Simulation summary

Compound	Space group	Case	Theory	Result
NiSbAs	P2₁3, cubic	-	r²SCAN	modulus of elasticity in shear 57 GPa; E 146 GPa
Ba2CuF6	Cmce	-	r2SCAN+U	modulus of elasticity in shear 24 GPa; E 63 GPa
CuFeO₃	R3̄, rhombohedral	-	HSEsol	largest local moment 3.86 μB; saturation magnetization 0.74 T
FeSn	P4/mmm, tetragonal	-	r²SCAN	formation energy 0.46 eV/atom
Th₅SiSe₄	Immm, orthorhombic	-	r²SCAN	calculated electronic band gap 0.00 eV
NaCaCl3	R-3	(0001) surface	r2SCAN+rVV10	surface formation energy 0.26 J m-2
Mn₂Sb₂O₇	C2/m, monoclinic	-	r2SCAN+U	density ρ 4.84 g/cm^3; energy above the convex hull of competing phases 133 meV per atom
CsBaBr₃	R3c, rhombohedral	-	r2SCAN+rVV10	formation energy -2.28 eV/atom